Calculated properties

Q: What does r²SCAN ΔSCF on r²SCAN+rVV10 geometries give for a surface Al atom (bonded to 3 N, and to F of the adsorbate; 1.7 Å below the adsorbate-free surface's top heavy atom) beside reacted CF2 (split into C (on Al and N) and 2 × F (on Al)) on AlN(0001) surface with three F atoms per four surface Al atoms (coverage 1.00 per nm²) (remark: its lab check passed, but had no case like this; the slab has an unscreened polarization field; the slab's own field lowers the top's lines by roughly 0.55 eV against the substrate's; other products may be lower)?
A: The Al 2p3/2 chemical shift referenced to the substrate's own Al 2p3/2 line is -0.07 eV and the initial-state part of BE(Al 2p3/2) − BE(substrate Al 2p3/2) is -0.50 eV.

Task: estimate the HSE06 ΔSCF on r²SCAN+rVV10 geometries result for a surface Al atom (bonded to 5 O; 2.4 Å below the adsorbate-free surface's top heavy atom) beside intact adsorbed AlCl3 on bare amorphous Al2O3 (coverage 0.90 per nm²) (remark: its lab check passed, but had no case like this; one small patch, and a learned potential made the glass; partly dissociated, with a bond stretched by over 18%; a bond of the surface opens).
Answer: Al 2p3/2 chemical shift referenced to the substrate's own Al 2p3/2 line 0.47 eV